Calculated properties

| crystal | space group | system | method | remark | result |
|---|---|---|---|---|---|
| Ir2Pd3 | Immm | +3.6% shear strain between [001] and [100] | GGA-PBE | - | density of states within about 0.2 eV of the Fermi energy 1.337 states/eV per atom |
| HfTiGe₂Si₂ | C2 | - | WC | - | density of states within about 0.2 eV of the Fermi energy 0.337 states/eV per atom |
| HfTi₃Si₄ | Pmmm | - | r²SCAN | - | density of states within about 0.2 eV of the Fermi energy 0.501 states/eV per atom |
| WCoCuAl | P4mm | +2% uniaxial strain along [100] | DFT-LDA | - | density of states within about 0.2 eV of the Fermi energy 0.579 states/eV per atom; Fermi-surface average of v_F 3.518 10⁵ m/s |
| FePtSb | P6̄2m | - | LAK | - | density of states within about 0.2 eV of the Fermi energy 0.527 states/eV per atom; spin polarization near the Fermi level -35.64 %; maximum site-projected spin moment 3.058 Bohr magnetons |
| TiGeSi | C2/c | +1% uniaxial strain along [100] | GGA-PBEsol | - | density of states within about 0.2 eV of the Fermi energy 0.366 states/eV per atom |
| Ti₂PdNiSi₄ | Pm | external pressure of 4.5 GPa | GGA-PBE | - | density of states within about 0.2 eV of the Fermi energy 0.428 states/eV per atom |
| VGeSi | Fdd2 | ε_[100] = +0.75%, uniaxial | LDA (VWN) | - | density of states within about 0.2 eV of the Fermi energy 0.620 states/eV per atom |
| HfAl | P4/mmm | using the TiAl cell parameters | rSCAN | - | density of states within about 0.2 eV of the Fermi energy 0.652 states/eV per atom; Fermi-surface average of v_F 5.691 10⁵ m/s |
| Ca₂TiRuO₆ | P4/mmm | - | DFT-LDA | - | density of states within about 0.2 eV of the Fermi energy 0.314 states/eV per atom; G_H 94.81 GPa; Young's modulus (Voigt–Reuss–Hill average) 248.0 GPa; elastic tensor component C11 326.5 GPa; elastic tensor component C12 185.3 GPa; elastic tensor component C13 118.2 GPa |
| hexagonal close-packed Ru | - | external pressure of 4 GPa | GGA-PBE | - | density of states within about 0.2 eV of the Fermi energy 0.794 states/eV per atom; Fermi-surface average of v_F 6.815 10⁵ m/s |
| Pr2CN2O2 | P-3m1 | -0.75% uniaxial strain along [11-20] | GGA-PBEsol | - | density of states within about 0.2 eV of the Fermi energy 1.693 states/eV per atom; spin polarization near the Fermi level 100 %; maximum site-projected spin moment 1.873 Bohr magnetons; E_strain -0.126 meV atom⁻¹; σ (uniaxial, tension positive) -0.925 GPa |
| Fe₂GeSi | P2₁ | external pressure of 1.5 GPa | GGA-PBE | - | density of states within about 0.2 eV of the Fermi energy 0.856 states/eV per atom; spin polarization near the Fermi level -61.30 %; maximum site-projected spin moment 1.087 Bohr magnetons |
| PVO₃ | P4mm | external pressure of 5 GPa | r²SCAN+rVV10 | - | density of states within about 0.2 eV of the Fermi energy 0.365 states/eV per atom; spin polarization near the Fermi level 57.42 %; maximum site-projected spin moment 1.209 Bohr magnetons |
| La3Pb | Pm-3m | - | r²SCAN+SOC | - | density of states within about 0.2 eV of the Fermi energy 1.353 states/eV per atom |
| Pb₂RuSnO₆ | C2/m | - | GGA-PBE | - | density of states within about 0.2 eV of the Fermi energy 0.444 states/eV per atom; spin polarization near the Fermi level -97.18 %; maximum site-projected spin moment 1.169 Bohr magnetons |
| Sr₂HfRuO₆ | C2/m | +4.5% biaxial (001) strain at constant perpendicular cell length | vdW-DF-cx | - | density of states within about 0.2 eV of the Fermi energy 0.313 states/eV per atom; spin polarization near the Fermi level -96.61 %; maximum site-projected spin moment 1.388 Bohr magnetons |
| PbGe | I4̄m2 | using the SnGe cell parameters | GGA-PBE | - | density of states within about 0.2 eV of the Fermi energy 0.436 states/eV per atom; Fermi-surface average of v_F 12.66 10⁵ m/s |
| RuSi₂ | Fm3̄m | using the CoSi₂ cell parameters | GGA-PBE | - | density of states within about 0.2 eV of the Fermi energy 0.596 states/eV per atom; Fermi-surface average of v_F 6.583 10⁵ m/s |
| Sc₃GaSi | Pm3̄m | - | r²SCAN | doubtful | density of states within about 0.2 eV of the Fermi energy 0.438 states/eV per atom |
| NbN | Fm3̄m | - | WC | - | density of states within about 0.2 eV of the Fermi energy 0.461 states/eV per atom; Fermi-surface average of v_F 8.495 10⁵ m/s |
| NbWS2Se2 | P3m1 | -0.8% biaxial strain in the (0001) plane | GGA-PBE | - | density of states within about 0.2 eV of the Fermi energy 0.455 states/eV per atom |
| MoWN2 | P-6m2 | - | revTPSS | - | density of states within about 0.2 eV of the Fermi energy 0.525 states/eV per atom |
| Ir₂PtCuAl₄ | Pm | ε_[100] = +1%, uniaxial | GGA-PBE | - | density of states within about 0.2 eV of the Fermi energy 0.454 states/eV per atom; E_strain 0.601 meV atom⁻¹; σ (uniaxial, tension positive) 1.357 GPa |
| RhCoAu₂ | C2/m | using the RhCoPt₂ cell parameters | r²SCAN | - | density of states within about 0.2 eV of the Fermi energy 0.861 states/eV per atom; Fermi-surface average of v_F 3.697 10⁵ m/s; spin polarization near the Fermi level -62.53 %; maximum site-projected spin moment 2.119 Bohr magnetons |
| PdPt2Ni | Pmmm | on the lattice of CoPt2Ni | optB88-vdW | - | density of states within about 0.2 eV of the Fermi energy 1.639 states/eV per atom; Fermi-surface average of v_F 2.746 10⁵ m/s; spin polarization near the Fermi level -17.15 %; maximum site-projected spin moment 0.487 Bohr magnetons |
| RuO₂ | I4₁/amd | - | GGA-PBEsol | - | density of states within about 0.2 eV of the Fermi energy 0.673 states/eV per atom; ΔE relative to the rutile structure 210.3 meV atom⁻¹ |
| SmPd₂Al₂ | I4/mmm | - | GGA-PBE | - | density of states within about 0.2 eV of the Fermi energy 1.997 states/eV per atom; spin polarization near the Fermi level 67.15 %; maximum site-projected spin moment 5.435 Bohr magnetons |
| CdAg3 | I4/mmm | - | SCAN | - | density of states within about 0.2 eV of the Fermi energy 0.249 states/eV per atom; Fermi-surface average of v_F 14.71 10⁵ m/s |
| Ca₃SiGe₅ | R3 | -2.4% biaxial (0001) strain at constant perpendicular cell length | PBE+D3(BJ) | - | density of states within about 0.2 eV of the Fermi energy 0.107 states/eV per atom; E_strain 12.94 meV atom⁻¹; average in-plane stress (tensile positive) -4.104 GPa |
| WNb | Cmmm | - | r²SCAN | - | density of states within about 0.2 eV of the Fermi energy 0.636 states/eV per atom; Fermi-surface average of v_F 7.351 10⁵ m/s; G_H 72.31 GPa; Young's modulus (Voigt–Reuss–Hill average) 197.9 GPa; ν_H 0.368; polycrystalline longitudinal elastic wave velocity v_l 5.037 km/s |
| body-centered cubic Pd | - | - | vdW-DF2 | - | density of states within about 0.2 eV of the Fermi energy 1.567 states/eV per atom; Fermi-surface average of v_F 3.845 10⁵ m/s; ΔE relative to I4/mmm 0.61 meV atom⁻¹ |